DFT results

1. rhodium adatom on Rh(111) with preadsorbed iodine at an areal density of 4.0 I atoms/nm², in-plane cell area 1.01 nm²: rev-vdW-DF2 shortest bond between an Rh atom of the adsorbate and an Rh atom of the surface 2.58 angstrom